DFT results

the reaction cyclo[CH(O)CHCHCHCH]* → (Cp)* + O* on Rh(100) / rev-vdW-DF2 (remark: not checked against measurements) / reaction energy (each species adsorbed separately) -0.80 eV
sapphire (Al2O3), As substituting for O (As_O), charge state 0, 1 unpaired electron, defect density 1e20 cm⁻³, isotropic average / HSE06 (partly with r2SCAN force constants) + T-matrix and Boltzmann transport (remark: the same calculation in r2SCAN missed its lab check; leaves out scattering by the defect's spin or reorientation) / lattice thermal conductivity at 200 K 38.2 W/(m K) / lattice thermal conductivity at 400 K 19.0 W/(m K) / lattice thermal conductivity at 600 K 13.4 W/(m K)
vapor-phase conversion of ReF6 to Re(N(CH3)2)F5 by protonolysis with HN(CH3)2 (byproduct HF) / ωB97X-D3(BJ) / activation entropy at 298 K and 1 bar (from separated reactants, doublet path) -178.0 J/(mol K) / zero-point contribution to the activation enthalpy (from separated reactants, doublet path) 2.2 kJ/mol
RuTi (#221), vacancy-mediated Ga diffusion, substituting for Ru, as a complex with a vacant Ru site / RPBE on r2SCAN geometries (remark: the same calculation in r2SCAN missed its lab check; an upper bound) / activation energy of diffusion at a fixed vacancy concentration 3.83 eV
low-density non-crystalline InGaZnO4 (mass density 5.53 g/cm³), O atom (neighbours Ga at 1.87 Å (which has 4 O), Zn at 1.96 Å (4 O), Zn at 2.02 Å (4 O), Zn at 2.07 Å (4 O)), melt-quench model no. 7, without defects, 1 eV smearing, energy calibration from the experimental ZnO peak position / LAK with a full core hole on r2SCAN geometries (remark: not checked against measurements; a learned potential made the glass) / peak cross-section of the O K-edge absorption (1st of 2 peaks) 1.24 Mb / peak cross-section of the O K-edge absorption (2nd of 2 peaks) 0.42 Mb
a shorted capacitor of polar (Pca21) Hf0.5Zr0.5O2 (001) between Si-ended CoSi2(001) electrodes, 8 cation planes thick, ordered alloy, fluorite-type CoSi2 strained to fit the film, abrupt single-domain model, polarization counted from cubic fluorite, with 1/2 O removed for each outermost cation at its top interface, polarized toward the top interface / RPBE on r2SCAN+rVV10 geometries (remark: not checked against measurements; the electrode is strained by up to 5.1%) / shift of the top interface's electron barrier from the stoichiometric interface's -0.19 eV
reactant adduct in the vapor-phase protolysis step SiBr2(OH)2 + H2O → SiBr(OH)3 + HBr, 2S+1 = 1 / ωB97X-D3(BJ) / entropy at 298 K and 1 bar relative to the separated reactants -130.3 J/(mol K) / total Hirshfeld charge on the first reactant's atoms -0.09 e
amorphous oxide with a metal composition of In:Ga:Zn = 2:3:1, O atom (neighbours Ga at 1.88 Å (which has 4 O), Zn at 2.09 Å (4 O), In at 2.21 Å (5 O), Ga at 2.23 Å (5 O); 2.1 Å from the defect) at an O vacancy (charge +2; the missing O was bonded to 1 In and 2 Ga; nearest metals In at 2.0 Å, Ga at 2.3 Å, Ga at 2.5 Å, Ga at 3.5 Å and Ga at 3.7 Å), spectrum broadened by 1 eV, photon energies calibrated using the experimental ZnO peak / LAK with a full core hole on r2SCAN geometries (remark: not checked against measurements; a learned potential made the glass; includes a lasting rearrangement of the glass) / peak cross-section of the O K-edge absorption (1st of 2 peaks) 1.73 Mb / peak cross-section of the O K-edge absorption (2nd of 2 peaks) 0.48 Mb
AlN, Sc-Si pair (Sc_Al–Si_Al), charge -1, atom: N with 1 Si at 1.78 Å, 2 Al at 1.84 to 1.85 Å and 1 Sc at 2.14 Å, 1.8 Å from the defect / HSE06 ΔSCF on r2SCAN geometries (remark: such values missed their lab check) / core-level N 1s binding-energy shift (relative to the perfect crystal) -0.92 eV
amorphous gallium-zinc oxide (5:1 Ga:Zn), Ga atom (neighbours O at 1.82, 1.82 and 1.89 Å; H at 1.58 Å; nearest metal Ga at 3.12 Å; 1.58 Å from the defect) at an O vacancy holding two H (charge +2; as one H on metal and a hydroxyl; the missing O was bonded to 3 Ga; nearest metals Ga at 1.8 Å, Ga at 2.0 Å, Ga at 2.2 Å, Ga at 3.1 Å and Zn at 3.6 Å) / LAK on r2SCAN geometries (remark: such values missed their lab check; a learned potential made the glass) / quadrupole coupling C_Q of ⁷¹Ga 14.0 MHz / field-gradient asymmetry η 0.30
Ru(acac)2(CO)2(ads) → Ru(CH3C(O)CHC(CH2)O)(acac)(CO)2(ads) + H(ads) on B-precovered Ru(10-15) (10.6 B/nm²), 1.69 nm² cell, acac: acetylacetonate / r2SCAN+rVV10//rev-vdW-DF2 (remark: the same calculation in rev-vdW-DF2 missed its lab check on clean surfaces' barriers; the surface itself rearranges; the search may have missed a lower arrangement of the layer) / activation barrier from the adsorbed reactant 0.42 eV
amorphous indium-zinc oxide (1:5 In:Zn), O atom (neighbours Zn at 1.90 Å (which has 3 O), Zn at 1.94 Å (4 O), Zn at 1.98 Å (4 O), Zn at 2.03 Å (4 O); 3.02 Å from the defect) at an O vacancy (charge 0; the missing O was bonded to 1 In and 3 Zn; nearest metals In at 2.1 Å, Zn at 2.2 Å, Zn at 2.5 Å, Zn at 2.7 Å and Zn at 3.1 Å), spectrum broadened by 1 eV, photon energies calibrated using the experimental ZnO peak / r2SCAN with a full core hole (remark: such values missed their lab check; a learned potential made the glass; it may ionize in a larger cell) / onset of the O K-edge absorption (where the cross-section reaches 0.25 Mb) 531.96 eV / centroid of the O K-edge absorption (over 528 to 548 eV) 538.69 eV / peak energy of the O K-edge absorption (the only peak) 537.7 eV